Computed values

| Crystal | System | Theory | Remark | Result |
|---|---|---|---|---|
| NF3 on a-Al2O3 with 7.2 F per nm² | adsorbed without dissociation, 0.90/nm² | RPBE-D3//r2SCAN+rVV10 | not checked against measurements; partly dissociated, with a bond stretched by over 18%; one small patch, and a learned potential made the glass; the surface is metastable, as it has a lower form; at best metastable, as a reacted form is lower in r2SCAN+rVV10 | adsorption energy (negative if bound) -0.29 eV |
| NH2 adsorbed on bare Ru(0001) | coverage 0.99 per nm², intact | vdW-DF2 | the same calculation in r2SCAN+rVV10 missed its lab check | adsorption energy (negative if bound) -2.73 eV |
| NH3/α-cristobalite SiO2(101) with 4.9 Cl nm⁻² | adsorbed without dissociation, 0.61/nm² | r2SCAN+rVV10 | not checked against measurements | adsorption energy (negative if bound) -0.29 eV |
| ZrCp(NMe2)3 adsorbed on Ge(100)-(2×1), with one Cl on each dimer atom | coverage 0.78 per nm², intact | HSE06-D3//r2SCAN+rVV10 | not checked against measurements; the gap nearly closes, so it's sensitive to the cell and method; at best metastable, as a reacted form is lower in r2SCAN+rVV10 | adsorption energy (negative if bound) -0.66 eV |
| atomic F adsorbed on fluorinated rutile TiO2(110), with 5.2 terminal F and 5.2 bridging F per nm² | coverage 0.87 per nm² | r2SCAN+rVV10 | not checked against measurements; depends on the slab's thickness; the surface is metastable, as it has a lower form; a bond of the surface opens | adsorption energy (negative if bound) -2.06 eV; adsorption energy (against half a free F2 molecule) -1.20 eV |
| atomic O adsorbed on GaN(0001), with three F for every four top Ga atoms | coverage 0.95 per nm² | r2SCAN+rVV10 | not checked against measurements; the slab has an unscreened polarization field; a bond of the surface opens | adsorption energy (negative if bound) -2.92 eV; adsorption energy (against half a free O2 molecule) -0.09 eV |
| HNEtMe adsorbed on Si(100)-(2×1), with one Cl on each dimer atom | adsorbed without dissociation, 0.85/nm² | HSE06-D3//r2SCAN+rVV10 | not checked against measurements | adsorption energy (negative if bound) -0.31 eV |
| tBuNH2 adsorbed on bare Cu(111) | adsorbed without dissociation, 1.14/nm² | vdW-DF2 | the same calculation in r2SCAN+rVV10 missed its lab check | adsorption energy (negative if bound) -0.67 eV |
| adsorbed CH3I on Si-terminated CoSi2(111) | - | RPBE//rev-vdW-DF2 | the same calculation in rev-vdW-DF2 missed its lab check | adsorption energy (negative if bound) 0.22 eV; formation energy (against CH4(g), HI(g) and H2(g)) 0.95 eV |
| 3-hexyne adsorbed on amorphous Si2N2O with 1.7 NH2, 3.4 OH and 3.4 NH per nm² | coverage 0.85 per nm², intact | HSE06-D3//r2SCAN+rVV10 | not checked against measurements; one small patch, and a learned potential made the glass; the surface is metastable, as it has a lower form | adsorption energy (negative if bound) -0.79 eV |
| WBr4 adsorbed on Si-terminated tetragonal WSi2(112) | - | optB88-vdW//rev-vdW-DF2 | the same calculation in rev-vdW-DF2 missed its lab check; the surface itself rearranges | adsorption energy (negative if bound) -3.21 eV; formation energy (against W(s), HBr(g) and H2(g)) -3.66 eV |
| adsorbed SiF4 on Si-terminated Mo3Si(110) | - | optB88-vdW//rev-vdW-DF2 | the same calculation in rev-vdW-DF2 missed its lab check | adsorption energy (negative if bound) -0.29 eV; formation energy (against HF(g), SiH4(g) and H2(g)) -5.65 eV |
| adsorbed HfCl4 on an unsupported WS2 monolayer | adsorbed without dissociation, 0.72/nm² | r2SCAN+rVV10 | not checked against measurements | adsorption energy (negative if bound) -0.44 eV |
| Ta(NtBu)(NEt2)3 adsorbed on β-Si3N4(0001) with 6.0 F and 6.0 NH per nm² | adsorbed without dissociation, 0.67/nm² | r2SCAN+rVV10 | not checked against measurements | adsorption energy (negative if bound) -0.93 eV |
| Ni(Me-amd)2 adsorbed on Ni/Si-terminated NiSi(111) | Me-amd: N,N'-dimethylacetamidinate | rev-vdW-DF2 | this method missed its lab check | adsorption energy (negative if bound) -4.87 eV; formation energy (against Ni(s), CH4(g), NH3(g) and H2(g)) 5.56 eV |
| acetone adsorbed on bare monoclinic WO3(001) | adsorbed without dissociation, 0.92/nm² | HSE06-D3//r2SCAN+rVV10 | - | adsorption energy (negative if bound) -1.19 eV |
| BuOH adsorbed on hydroxylated monoclinic HfO2(-111), with 2.3 terminal OH and 2.3 bridging OH per nm² | coverage 0.76 per nm², intact | HSE06-D3//r2SCAN+rVV10 | not checked against measurements | adsorption energy (negative if bound) -1.58 eV |
| TiI4 adsorbed on bare W(110) | coverage 0.88 per nm², intact | rev-vdW-DF2 | the same calculation in r2SCAN+rVV10 missed its lab check; partly dissociated, with a bond stretched by over 18%; at best metastable, as a reacted form is lower in r2SCAN+rVV10 | adsorption energy (negative if bound) -5.45 eV |
| EtCOOH adsorbed on Mo(110), with half a layer of O in threefold hollows (2×1) | adsorbed without dissociation, 0.89/nm² | vdW-DF2 | not checked against measurements | adsorption energy (negative if bound) -1.06 eV |
| freestanding monolayer h-BN with adsorbed NH3 | adsorbed without dissociation, 0.74/nm² | RPBE-D3//r2SCAN+rVV10 | not checked against measurements | adsorption energy (negative if bound) -0.13 eV |
| SiH4 adsorbed on the F-precovered (14.5 nm⁻²), Si-terminated (112) surface of tetragonal MoSi2 | A = 1.24 nm² | rev-vdW-DF2 | this method missed its lab check on clean surfaces; the surface itself rearranges; the layer has a lower arrangement that the search missed; may include a further rebuilding of the surface | adsorption energy (negative if bound) -0.31 eV; change in adsorption energy from the clean surface (positive if weaker) -0.08 eV |
| O2(ads) on CH2CHCH2-precovered Ir(111) with a CH2CHCH2 areal density of 1.9 × 10^14 cm⁻² | A = 1.03 nm² | r2SCAN+rVV10//rev-vdW-DF2 | the same calculation in rev-vdW-DF2 missed its lab check on clean surfaces | adsorption energy (negative if bound) -1.71 eV; change in adsorption energy from the clean surface (positive if weaker) -0.17 eV |
| MeOH adsorbed on bare θ-TaN(0001), ending in Ta | adsorbed without dissociation, 1.12/nm² | RPBE | the same calculation in r2SCAN+rVV10 missed its lab check; the surface is metastable, as it has a lower form; at best metastable, as a reacted form is lower in r2SCAN+rVV10 | adsorption energy (negative if bound) -0.44 eV |
| DMATMS/Co(0001) adsorption system with a bare substrate surface | adsorbed without dissociation, 1.19/nm² | rev-vdW-DF2 | the same calculation in r2SCAN+rVV10 missed its lab check | adsorption energy (negative if bound) -0.86 eV |